Computed values

[DFT (LDA)] Mn6Bi2P in P-62m: magnetic moment = 1.93 μB per atom
[MACE-MPA-0 (machine-learned potential)] Zr4Ir3RhPt4Zn4 in P-43m: lowest optical phonon at the zone centre (negative if imaginary) = 19.30 cm⁻¹